Ti(cyclo[CCHCHCHCH])(CH3)2Cp adsorbed on N/Ti-terminated TiN(100) was studied in rev-vdW-DF2, where its closest Ti(ads)–N(surf) contact equals 2.04 angstrom, its shortest adsorbate-surface Ti-Ti bond length equals 2.98 angstrom, its closest C(ads)–Ti(surf) contact equals 2.28 angstrom, its d_max(Ti-C) within the adsorbate equals 2.52 angstrom and its longest C-C bond length in the adsorbate equals 1.46 angstrom.